Calculated properties

When silicon substituted for tantalum at the (10-11) twin boundary in WC-structured TaN (solute on the Ta site 1.0 Å away from the interface plane, boundary area of 0.90 nm² per solute atom) is calculated with r2SCAN (remark: not checked against measurements), the segregation energy from a substitutional site in bulk TaN (negative if bound) is -1.33 eV.